Crystal & Symmetry & Method & Result \\
\hline
Ba$_3$Cu$_2$Sb$_4$ & C2/m & r²SCAN+rVV10 & modulus of rigidity 22.7 GPa; Young's modulus E 57.6 GPa; Poisson's coefficient ν 0.27; ρ 6.02 g cm⁻³; inverse volume compressibility 39.3 GPa; universal anisotropic index 0.39 \\
Ca3YMn4O12 & Pm, No. 6 & r²SCAN+U & modulus of rigidity 92.8 GPa; Young's modulus E 239 GPa; Poisson's coefficient ν 0.29; ρ 4.87 g cm⁻³; inverse volume compressibility 186 GPa; universal anisotropic index 0.16 \\
CrPd14Ga & P4/mmm & r2SCAN & total magnetic moment per atom 0.18 μ_B/atom \\
LaSc3Cu8 & P3m1 & r2SCAN & ⟨V$_{Bader}$⟩(La) 20.8 Å³; ⟨V$_{Bader}$⟩(Sc) 11.9 Å³; ⟨V$_{Bader}$⟩(Cu) 16.4 Å³ \\
Ba$_2$Pd$_4$AgSn$_3$ & P$\bar{4}$m2 & r2SCAN & ⟨V$_{Bader}$⟩(Ba) 26.2 Å³; ⟨V$_{Bader}$⟩(Pd) 23.8 Å³; ⟨V$_{Bader}$⟩(Ag) 21.8 Å³; ⟨V$_{Bader}$⟩(Sn) 24.1 Å³ \\
strontium disulfide & Immm & r²SCAN+rVV10 & energy spacing of the two uppermost valence bands 1.10 eV \\
BiZrCl$_2$ & P$\bar{1}$ & r²SCAN+rVV10 & hole effective mass m$_h$* at 2° from [100] 0.38 m_e; m$_h$* (3° from b*) 2.2 m_e; effective mass of holes at 11° to the c-axis 7.2 m_e \\
Mo$_2$Ir$_2$PtB$_5$ & Imm2 & r2SCAN & free-carrier plasma frequency 3.57 eV; √⟨v_F²⟩ 3.57 ×10⁵ m/s; ρ$_{0λ}$ product 15.3 ×10⁻¹⁶ Ω m²; minimum unscreened plasma frequency 2.66 eV; ω$_p$,max 4.27 eV; product of resistivity and electron mean free path along the most favourable axis 11.7 ×10⁻¹⁶ Ω m² \\